Calculated properties

DFT-HSE06 run on InGaZnO4 (P2/m, monoclinic), F_i–F_O, Ga and Zn ordered in rows, charge +1, spin 1/2, on the O site with 2 Ga and 2 Zn at a mean 1.99 Å, about C1 symmetry, nucleus: Ga with 5 O at 1.89 to 2.09 Å, 3.5 Å from the atom with the most spin (remark: the isotropic part lacks core polarization) finished: gallium-69 hyperfine parameter along the principal axis of weakest coupling = -52.3 MHz, gallium-69 hyperfine parameter along the principal axis of second-strongest coupling = -57.0 MHz, largest-magnitude principal value of the ⁶⁹Ga hyperfine tensor = -58.2 MHz